Computed values

[HSE06+D3] Ag1 Cd1 In1 S3 [Cc, no. 9]: computed band-gap energy = 1.8 eV